Computed values

Compound  Space group  System  Method  Bulk modulus K [GPa]
yttrium oxybromide  R-3m, No. 166  at the lattice parameters of YOCl  HSE06+D3  69
NbCo$_{4}$Ge$_{3}$  I4/mmm, No. 139  -  GGA-PBEsol  204
Zr$_{2}$PdLi$_{3}$Al$_{2}$  P3m1, No. 156  -  MACE-MPA-0 (machine-learned potential)  46
Pd$_{6}$Se  R-3m, No. 166  -  PET-OMat-S (machine-learned potential)  149
MgHg3Se4  R3m  -  PET-OMAD-S (machine-learned potential)  48
LuSnO  P4/nmm, No. 129  -  MACE-MPA-0 (machine-learned potential)  75
Ta$_{3}$CrAl$_{2}$C$_{2}$  P3m1, No. 156  -  HSE  206
AgNi$_{2}$Sn$_{4}$  R-3m, No. 166  -  PET-OMat-S (machine-learned potential)  74
Ni$_{2}$Ag$_{6}$In  Immm, No. 71  -  GGA-PBEsol  130
Ag$_{5}$Au$_{3}$  P2/m, No. 10  -  MACE-MPA-0 (machine-learned potential)  96
La3RhTe2  I4/mmm  -  GGA-PBEsol  58
CuTa3Nb2Ru6  P4mm  -  r²SCAN  242
ZnPtSn  F-43m, No. 216  -  GGA-PBEsol  121
CoAu$_{2}$Ga$_{2}$  P3m1, No. 156  -  GGA-PBEsol  133
Ti$_{7}$Sn  I4/mmm, No. 139  -  GGA-PBEsol  112
Ni4Mn3Fe  I4/mmm  -  GGA-PBEsol  133